Calculated properties

DFT-r2SCAN predicts that a neutral Au-on-In antisite in AuCu4In [F-43m] (24-atom cell) has a mean outward shift of the defect site's first shell of neighbours of -0.015 Å and a largest shift of a host atom of 0.017 Å.
r²SCAN+SOC gives Pt₇Sc [No. 225] a density of states within about 0.4 eV of the Fermi level of 0.897 states/eV per atom.
DFT-PBEsol predicts that a (110)-oriented surface of IrFe₄ [No. 87] (4.6 Å thick layer) has a work function of 4.05 eV.
DFT-PBEsol predicts that Ga substituting for In (site 1 of 4) in a sheet of In4Se3S (6.25% Ga) (remark: doubtful) has an electron affinity of 4.41 eV.
DFT (LDA) predicts that SrAu2Cu [R-3m] (remark: doubtful: it includes the strain energy of another functional's geometry) has a formation energy of -0.43 eV per atom.
DFT (LDA) gives the (10-10) surface of Ca2RhZn3 [P63/mmc] (4.6 Å film) a work function of 1.75 eV.
DFT-HSE06 gives GaBN₂ [No. 156] a volume of 8.5 Å³ per atom.
DFT-PBEsol predicts that a (001)-oriented surface of CuPt₃Mn [No. 63] (3.9 Å thick layer) (remark: not the ground state) has a calculated band gap of 0.00 eV.